Calculated properties

| compound | symmetry | functional | volume [Å³ per atom] |
|---|---|---|---|
| tetragonal Os2MgCaSi2 | P4mm | DFT (r2SCAN) | 18.4 |
| tetragonal SnPb2BrF5 | P4mm | r2SCAN+rVV10 | 17.7 |
| orthorhombic MgBaSbAs | Imm2 | r2SCAN+rVV10 | 29.2 |
| tetragonal Co2MgGe2 | I4/mmm | DFT (r2SCAN) | 14.7 |